Computed values

crystal, symmetry, functional, remark, alloy formation enthalpy from the Cmcm parent compounds BaIrO2 and BaIrS2 [meV per atom]
monoclinic IrBaSO, "P21/m, No. 11", LAK, doubtful: it includes the strain energy of another functional's geometry, 59.88